First-principles data

Ta₂WMoN₄ [P3m1], oxygen at the nitrogen position (next to 6 Ta), on 1 of 16 sublattice sites / r²SCAN / density of states within about 0.4 eV of the Fermi level: 0.295 states/eV per atom
Ti₆AlAs₂ [P31m] / r²SCAN-L / density of states within about 0.4 eV of the Fermi level: 0.608 states/eV per atom
phi-AgIn₂, strontium at the indium position, on 1 of 16 sublattice sites / HSE06 / density of states within about 0.4 eV of the Fermi level: 0.334 states/eV per atom
NbIrZn [P-62m], lithium at the zinc position, on 1 of 9 sublattice sites / HSE12s / density of states within about 0.4 eV of the Fermi level: 0.485 states/eV per atom
Ir4Rh [R-3m] / GGA-PBEsol / density of states within about 0.4 eV of the Fermi level: 1.013 states/eV per atom
Hf₃Cu₄Si₂ [P-62m], neutral copper vacancy (9-fold site), 27-atom simulation cell / GGA-PBEsol / density of states within about 0.4 eV of the Fermi level: 0.379 states/eV per atom
Ti₃Mo₂Ni [P4/mmm] / HISS / density of states within about 0.4 eV of the Fermi level: 0.812 states/eV per atom
TaTi3Si2Ge2 [Pmm2] / vdW-DF2 / density of states within about 0.4 eV of the Fermi level: 0.571 states/eV per atom
LaPdIn₄Ga₂ [P4/mmm], neutral oxygen interstitial, 32-atom simulation cell / HSE06 / density of states within about 0.4 eV of the Fermi level: 0.243 states/eV per atom
Ti₃TaGa₂N₂ [P3m1] / r²SCAN / density of states within about 0.4 eV of the Fermi level: 0.424 states/eV per atom
zeta′-Au₅Sn, rhodium at the tin position, 12.5% Rh substitution / r²SCAN+SOC / density of states within about 0.4 eV of the Fermi level: 0.340 states/eV per atom
Ti3Nb2Al2 [R-3m] / OFR2 / density of states within about 0.4 eV of the Fermi level: 1.053 states/eV per atom
A15 Ti₃Pt / r²SCAN+D3(BJ)+SOC / density of states within about 0.4 eV of the Fermi level: 1.131 states/eV per atom
Zr₅Sb₃S [P-31m], neutral antimony vacancy, 54-atom simulation cell / OFR2 / density of states within about 0.4 eV of the Fermi level: 0.597 states/eV per atom
TiMo3S2Se6 [P3m1] / r²SCAN+rVV10 / density of states within about 0.4 eV of the Fermi level: 0.124 states/eV per atom
Mn₃Ni [Fmmm] / r²SCAN (remark: doubtful) / density of states within about 0.4 eV of the Fermi level: 0.626 states/eV per atom / spin polarisation near the Fermi level: -40.73 % / largest spin moment on one atom: 3.792 μB
La₂RuZn₃ [R-3m], neutral ruthenium vacancy, 24-atom simulation cell / BEEF-vdW / density of states within about 0.4 eV of the Fermi level: 0.805 states/eV per atom
Mn₂Ni₃Ge [R-3m], gallium at the germanium position, on 1 of 4 sublattice sites / LDA / density of states within about 0.4 eV of the Fermi level: 0.655 states/eV per atom / spin polarisation near the Fermi level: -24.71 % / net spin moment of the cell: 34.79 μB / largest spin moment on one atom: 3.909 μB
Hf₄Ta₁₁NbC₁₂ [R3m] / HSE06 / density of states within about 0.4 eV of the Fermi level: 0.323 states/eV per atom
ScCrO₄ [I4₁/amd] / LDA / density of states within about 0.4 eV of the Fermi level: 0.401 states/eV per atom / spin polarisation near the Fermi level: 88.25 % / largest spin moment on one atom: 0.932 μB
TaWNb₂Co₆Al₆ [I4mm] / MS1 / density of states within about 0.4 eV of the Fermi level: 0.652 states/eV per atom / spin polarisation near the Fermi level: 3.87 % / largest spin moment on one atom: 1.334 μB
Ti₂InN [R3m] / HSE12 / density of states within about 0.4 eV of the Fermi level: 0.359 states/eV per atom
Nb3Si2 [P4/mbm], Sc substituting for Nb (6-fold site), 1 in 18 / HSE06 / density of states within about 0.4 eV of the Fermi level: 0.409 states/eV per atom
Pt₂BiSb [P-6m2], neutral oxygen interstitial, 32-atom simulation cell / vdW-DF-C09 / density of states within about 0.4 eV of the Fermi level: 0.491 states/eV per atom